Computed values

Formula; Symmetry; Method; Remark; Result; measured
O1 Te1 Zr1; P4/nmm, #129; r2SCAN+rVV10; no self-trapped carrier was found; self-trapping energy for holes 0.00 eV; -
ordered Sn0.25Ge0.75Te (21-31) surface; R3m, #160; r2SCAN+rVV10; -; surface formation energy 0.4 J m-2; -
Mn4SbAs3; P-6m2; r²SCAN; -; minimum site-exchange energy of two unlike atoms -0.13 eV; -
Ca1 Sb1 Sr1; I4/mmm, #139; r2SCAN+rVV10; -; E_f -1.1 eV/atom; -
S6 Sb3 Y1; P2_1/m, #11; r2SCAN+rVV10; -; "mass density 4.40 g/cm3; energy above the lowest-energy combination of other phases 4 meV per atom; cohesive energy per atom 3.94 eV/atom"; -
Cr4 Nb2 Si5; Ibam, #72; r²SCAN; -; E_f -0.4 eV/atom; -
Ca1 Ga2 Ni3; P6/mmm, #191; r²SCAN; -; mean E_vac for a set of vacancies 1.50 eV; -
As2 Se2 Te1; P2_1/c, #14; HSE06; -; theoretical energy gap 1.6 eV; As2 Se2 Te1 (amorphous): optical gap = 1.01 eV (optical absorption edge)
La4 S1 Sb3 (01-15) surface; R-3m, #166; r²SCAN; -; surface formation energy 0.7 J m-2; -
O32 Sr16 Ti1 V7; P4/mmm, #123; r2SCAN+U; -; theoretical energy gap 0.6 eV; -
Si2 Sr1; P-3m1, #164; r2SCAN+rVV10; -; "shear modulus G 41 GPa; tensile modulus 100 GPa"; -
Br4 Ca1 K2; Pbam, #55; r2SCAN+rVV10; -; bulk modulus B_0 19 GPa; -